DFT results

amorphous SiO2 with 4.1 OH per nm², band of the rock of CH2 bonded to C and Si (mixed with the rock of CH3 bonded to C; rock of CH2 bonded to two C; one mode per cell) at the reacting site before the step O-H* + O-Si(nPr)Cl2* → (O)2Si(nPr)Cl* + HCl (earlier: Si(nPr)Cl3 binds at O-H and loses Cl as HCl), 1.5 nm² cell / rev-vdW-DF2 (remark: not checked against measurements; one small patch, and a learned potential made the glass) / IR intensity per cell with the field normal to the surface: 4.3 km/mol
H-saturated Si(100)-2×1 (two H per dimer, one on each Si), band of the antisymmetric Mo-N stretch of N bonded to C and Mo (mixed with the C-N stretch of N bonded to C and Mo; rock of CH3 bonded to C; one mode per cell) at the reacting site after the step Si-H* + Mo(NtBu)2(NMe2)2 → Si-Mo(NtBu)2(NMe2)* + HNMe2, cell area 1.2 nm² / rev-vdW-DF2 (remark: not checked against measurements; the product may have lower forms) / IR intensity per cell with the field normal to the surface: 0.2 km/mol
β-Si3N4(10-10) with 4.5 NH2 and 4.5 NH per nm², band of the umbrella of CH3 bonded to N (6 modes per cell) at the reacting site after the step N-H* + Hf(NMe2)4 → N-Hf(NMe2)3* + HNMe2, 1.3 nm² cell / GGA-PBEsol (remark: not checked against measurements; the product may have lower forms; rough, from few k-points) / IR intensity per cell summed over both in-plane directions: 17 km/mol
amorphous InGaZnO4 surface model (OH coverage = 6.9 nm⁻²), band of the bend of OH bonded to Ga and In (one mode per cell) at the reacting site after the step O-H* + O-SiH2(NHtBu)* → (O)2SiH2* + tBuNH2 (earlier: SiH2(NHtBu)2 binds at O-H and loses NHtBu as tBuNH2), cell area 1.2 nm² / GGA-PBEsol (remark: not checked against measurements; one small patch, and a learned potential made the glass; the product may have lower forms) / IR intensity per cell with the field normal to the surface: 63 km/mol